Ba3RhAs3 (F-43m) by r2SCAN -> calculated density 5.04 g/cm³, decomposition energy (negative if stable) 222 meV atom⁻¹, cohesive energy per atom 3.86 eV per atom, N(EF) 0.45 per eV per atom
MgFe2Al2GeV2O12 (R3), start: HSE06 by spin-polarised G0W0 from HSE06 (with r2SCAN+U's spin-orbit coupling added) -> Eg (HSE06+G0W0+SOC) 2.16 eV, conduction-band-edge exchange splitting ΔEex (G₀W₀/HSE06 + SOC) 1.95 eV, offset of the lowest unoccupied d level above the conduction band edge from HSE06-based G₀W₀ including spin-orbit coupling 0.00 eV
Ti2Mn3Si (R-3m) by r2SCAN -> incompressibility 113 GPa
Hg6TiV2S6 (R-3) by r2SCAN -> formation energy -0.70 eV per atom
Sr3MoTe5 (P-1) by r2SCAN -> formation energy -1.41 eV per atom
K3OsNb2O6(BO3)2 (Pmm2) by r2SCAN -> formation energy -2.40 eV per atom
ScGa3O6 (Pna21) by r2SCAN -> volume per atom 10.8 Å3/atom
Cr8B (Cmcm) by r2SCAN -> volume per atom 11.8 Å3/atom
Fe4Al (I4/m) by r2SCAN+DMFT at 600 K with a fixed double counting, paramagnetic -> calculated paramagnetic-phase band gap from dynamical mean-field theory 0.0 eV, maximum root-mean-square z component of the instantaneous local moment in DMFT 2.16 μ_B, largest long-lived local moment along one axis in paramagnetic DMFT 1.37 μ_B
orthorhombic YCoO3 by HSE06 -> calculated band gap 3.20 eV
Hg2OS (P1) by r2SCAN+rVV10 -> volume per atom 21.1 Å3/atom
CoNiIr3In2 (P3) by r2SCAN (remark: the magnetic order is undecided) -> largest atom-resolved magnetic moment 2.11 μ_B, magnetisation μ0M 0.25 T, magnitude of the spin polarization at the Fermi level 8 %, magnetic energy difference ΔE = E_other − EFM (lowest-energy other order) 1 meV per magnetic atom